{"compound": "underdense amorphous InGaZnO4 of density 5.53 g/cm³", "system": "In atom (bonded to 6 O; 3.80 Å from the defect) at an O vacancy (charge 0; the missing O was bonded to 3 In; nearest metals In at 1.8 Å, In at 2.3 Å, In at 2.3 Å, Ga at 3.6 Å and Zn at 3.6 Å)", "method": "DFT (r2SCAN)", "remark": "not checked against measurements; a learned potential made the glass; with the core hole its sign may differ", "initial-state chemical shift of the In 1s binding energy from its mean in the defect-free film [eV]": 0.04, "initial-state indium 1s core-electron binding energy minus that of the same atom without the defect [eV]": 0.01}
{"compound": "amorphous mixed oxide of indium, gallium and zinc in the atomic proportions 1:4:1", "system": "In atom (bonded to 5 O; 2.97 Å from the defect) at interstitial H (charge +1; as a hydroxyl; nearest metals Ga at 2.5 Å, Zn at 2.5 Å, In at 3.0 Å, Ga at 3.4 Å and In at 3.4 Å)", "method": "DFT (r2SCAN)", "remark": "not checked against measurements; a learned potential made the glass; without the cell's charged background, about 0.2 eV higher per unit of positive charge; with the core hole its sign may differ", "initial-state chemical shift of the In 1s binding energy from its mean in the defect-free film [eV]": 0.24, "initial-state indium 1s core-electron binding energy minus that of the same atom without the defect [eV]": 0.04}